First-principles data

LAK on r²SCAN geometries gives an O atom (bonded to 3 In and 1 Zn; to 4 In without the defect; 3.76 Å from the defect) at interstitial H (charge -1; as a hydroxyl; nearest metals Zn at 2.4 Å, In at 2.6 Å, In at 2.6 Å, In at 2.7 Å and In at 2.9 Å) in a-In-Zn-O (cation ratio In:Zn = 5:1) (remark: such values missed their lab check; a learned potential made the glass; metals trap two of the electrons, and in HSE06 such forms are almost never as stable as charge +1; includes a lasting rearrangement of the glass) an electric quadrupole coupling constant C_Q of the O-17 nucleus of -3.39 MHz.

HSE06 on r²SCAN geometries gives an O atom (neighbours Ga at 1.85 Å (which has 4 O), In at 2.17 Å (6 O), Ga at 2.21 Å (5 O), In at 2.28 Å (6 O); 3.78 Å from the defect) at an O vacancy holding one H (charge +1; as H on metal; the missing O was bonded to 3 Ga; nearest metals Ga at 1.9 Å, Ga at 2.3 Å, Ga at 2.7 Å, Ga at 2.9 Å and Ga at 2.9 Å) in a-In-Ga-O (cation ratio In:Ga = 1:2) (remark: such values missed their lab check; a learned potential made the glass; the sign means little, as η is near 1) an electric quadrupole coupling constant C_Q of the O-17 nucleus of -2.27 MHz and an asymmetry parameter of the nuclear quadrupole interaction of 0.78.